Compound  Case  Functional  Remark  Adsorbate net charge from Bader analysis [e]  Work function shift upon adsorption [eV]
Mo(NtBu)2(NMe2)2 adsorbed on bare β-Mo2N(001)  coverage 0.69 × 10¹⁴ cm⁻², molecular state  r2SCAN+rVV10  the surface is metastable, as it has a lower form  -1.49  -0.97